{"formula": "Cd₂MgSeTe₂", "sg": "Cm", "case": "at p = 2 GPa", "xc": "evGW0@PBEsol", "theoretical band-gap energy [eV]": 2.06}
{"formula": "AlGaSc", "sg": "Cmcm", "xc": "rSCAN", "density of states within about 0.2 eV of the Fermi energy [states/eV per atom]": 0.485}
{"formula": "CuGaC4N4", "sg": "P-43m", "case": "+1.5% uniaxial strain along [111], other dimensions held", "xc": "HSE06", "theoretical minimum direct energy gap [eV]": 4.752}
{"formula": "AgLiNaSb", "sg": "P6₃mc", "xc": "PBEsol0", "theoretical minimum direct energy gap [eV]": 1.027}
{"formula": "barium peroxide", "sg": "Cmcm", "case": "-1.2% uniaxial deformation along [010]", "xc": "GAM", "remark": "doubtful: it relaxed to a cell whose proportions differ from the given one's by over 8%", "static relative permittivity": 8.7, "measured": "unstrained BaO2 (I4/mmm): static permittivity 10.7 (298 K, at 2 MHz)"}
{"formula": "PtNi4", "sg": "I4/m", "xc": "r2SCAN", "atomic volume [Å³/atom]": 11.6}
{"formula": "Ag5Pt", "sg": "Cmmm", "xc": "r2SCAN", "atomic volume [Å³/atom]": 16.8}
{"formula": "BiSbSnZn", "sg": "R3m", "xc": "HISS+SOC", "theoretical band-gap energy [eV]": 0.00}
{"formula": "chromium diboride", "sg": "P6₃/mmc", "xc": "PBEsol", "lowest q = 0 optical phonon frequency ν_opt (minus sign if imaginary) [1/cm]": 158.2}
{"formula": "CuHg₂ScTe₄", "sg": "Cm", "xc": "HSE06", "formation energy per atom [eV per atom]": -0.54}
{"formula": "Cs2CaCd2Se4", "sg": "C2/m", "case": "-3% biaxial strain in the (010) plane, other dimensions held", "xc": "r2SCAN", "lowest q = 0 optical phonon frequency ν_opt (minus sign if imaginary) [1/cm]": 49.24, "direction-averaged optical dielectric constant": 4.870, "n_avg (long-wavelength limit, mean over directions)": 2.207}
{"formula": "ordered InSe₀.₂₅S₀.₇₅", "sg": "Cm", "xc": "LDA", "hole effective mass mh* harmonically averaged over directions [m0]": 0.168}